Q: What does DFT (LDA) give for HgZn₃SeTe₃ (Amm2, #38) (remark: doubtful: it includes the strain energy of another functional's geometry)?
A: The formation enthalpy is -0.33 eV/atom.

Task: estimate the PET-OMat-S (machine-learned potential) result for TiNiCo₂ (P4/mmm, #123).
Answer: formation enthalpy -0.33 eV/atom

Q: What does DFT-HSE06 give for Cd₄BeSTe₄ (R3m, #160)?
A: The formation enthalpy is -0.54 eV/atom.

Q: What does RPA@PBEsol give for MnCoC2 (Pm) (remark: doubtful: it includes the strain energy of another functional's geometry)?
A: The formation enthalpy is 0.54 eV/atom.

Task: estimate the DFT-r2SCAN result for LaHgGa (P6₃/mmc, #194).
Answer: formation enthalpy -0.63 eV/atom

Q: What does DFT-PBEsol give for AgAlSe₂ (Ama2, #40)?
A: The formation enthalpy is -0.49 eV/atom.

Q: What does DFT-PBEsol give for Ag₂HgSiS₂Se₂ (C2, #5)?
A: The formation enthalpy is -0.29 eV/atom.

Q: What does PET-OMat-S (machine-learned potential) give for Ag₄CuAuV₂Te₈ (I4̄m2, #119)?
A: The formation enthalpy is -0.19 eV/atom.

Q: What does optPBE-vdW give for ZrMoSi (I4/mmm, #139) (remark: doubtful: it includes the strain energy of another functional's geometry)?
A: The formation enthalpy is -0.60 eV/atom.

Q: What does SevenNet-l3i5 (machine-learned potential) give for NiAgAl₄ (P4/mmm, #123)?
A: The formation enthalpy is -0.31 eV/atom.

Task: estimate the DFT-HSE06 result for CsRbCa₂Sb₂ (P4mm, #99).
Answer: formation enthalpy -0.92 eV/atom

Task: estimate the WC result for InHBr₂ (I4/mcm, #140).
Answer: formation enthalpy -0.67 eV/atom

Task: estimate the DFT-HSE06 result for Y₃Zn₂Ga (P3̄m1, #164).
Answer: formation enthalpy -0.51 eV/atom

Q: What does rVV10 give for Sb₃S₄ (R3̄m, #166)?
A: The formation enthalpy is -0.27 eV/atom.

Q: What does DFT-r2SCAN give for AgIn (Pm3̄m, #221)?
A: The formation enthalpy is 0.05 eV/atom.

Task: estimate the WC result for K2Au2HfTe4 (C222) (remark: doubtful: it includes the strain energy of another functional's geometry).
Answer: formation enthalpy -0.55 eV/atom